First-principles data

| Compound | Theory | Valence-band edge of LaRhO3 above that of Ba3V2O8 [eV] | Conduction-band edge of LaRhO3 above that of Ba3V2O8 [eV] |
|---|---|---|---|
| LaRhO3 (001)/Ba3V2O8 (01-12) heterojunction | r²SCAN+rVV10 with HSE06 band edges | 2.24 | -0.956 |